Computed values

Q: What does r2SCAN meta-GGA give for monoclinic Na4SiCN4 [C2/m]?
A: The first-shell ⟨d⟩ at the Na site is 2.566 angstrom.

Q: What does r2SCAN meta-GGA give for monoclinic PdKNa2Cl5F [Cm]?
A: The first-shell ⟨d⟩ at the Na site is 2.289 angstrom.